When the reaction Rh(acac)3* → Rh(acac)2* + acac* on Rh(111) precovered with 2.5 CH3 per nm² (1.57 nm² cell, acac: acetylacetonate) is calculated with harmonic transition-state theory on rev-vdW-DF2 (remark: this method missed its lab check on clean surfaces' barriers; the layer rearranges into a higher form than its reference, and a lower one may exist; the search may have missed a lower arrangement of the layer; any barrier to entering the layer is left out; DFT didn't follow the whole path; the saddle is mainly another motion than the bond's breaking; may be too fast, as any rise to the separated fragments isn't counted), the log10 of the reaction probability per collision from the gas (300 °C, if the layer doesn't block it) is 0.0.

We ran harmonic transition-state theory on rev-vdW-DF2 on the reaction Ru(EtCp)(dmpd)* → Ru(CH3C(CH)CHC(CH2)CH3)(EtCp)* + H* on Ru(0001) precovered with 5.0 O per nm² (1.59 nm² cell, dmpd: 2,4-dimethylpentadienyl) (remark: this method missed its lab check on clean surfaces' barriers; any barrier to entering the layer is left out; may be too fast, as any rise to the separated fragments isn't counted) and found that its log10 of the reaction probability per collision from the gas (300 °C, if the layer doesn't block it) is 0.0.

When H2O* dissociation to OH* + H* on O/Mo(110) with 10.7 O atoms/nm² (slab cell with a surface area of 1.12 nm²) is calculated with harmonic transition-state theory on RPBE//rev-vdW-DF2 (remark: the layer has a lower arrangement that the search missed; counts from the reactant's rearranged layer; any barrier to entering the layer is left out), the log10 of the reaction probability per collision from the gas (300 °C, if the layer doesn't block it) is -8.5.

When the reaction Ir(MeCp)(chd)* → Ir(cyclo[C(CH2)CHCHCHCH])(chd)* + H* on Ir(111) precovered with 5.0 O per nm² (1.61 nm² cell, chd: 1,3-cyclohexadiene) is calculated with harmonic transition-state theory on RPBE//rev-vdW-DF2 (remark: any barrier to entering the layer is left out; may be too fast, as any rise to the separated fragments isn't counted), the log10 of the reaction probability per collision from the gas (300 °C, if the layer doesn't block it) is -15.6.

When the reaction SiH3Cl* → SiH2Cl* + H* on Si-terminated tetragonal MoSi2(112) precovered with 12.1 O per nm² (1.24 nm² cell) is calculated with harmonic transition-state theory on r2SCAN+rVV10//rev-vdW-DF2 (remark: the same calculation in rev-vdW-DF2 missed its lab check on clean surfaces' barriers; the layer has a lower arrangement that the search missed; the surface itself rearranges; may include a further rebuilding of the surface), the log10 of the reaction probability per collision from the gas (300 °C, if the layer doesn't block it) is -11.6.

When the reaction AlH2(acac)* → AlH(acac)* + H* on Al-terminated θ-CuAl2(001) (acac: acetylacetonate) is calculated with harmonic transition-state theory on optB88-vdW//rev-vdW-DF2 (remark: the same calculation in rev-vdW-DF2 missed its lab check on barriers), the log10 of the reaction probability per collision from the gas (300 °C) is 0.0.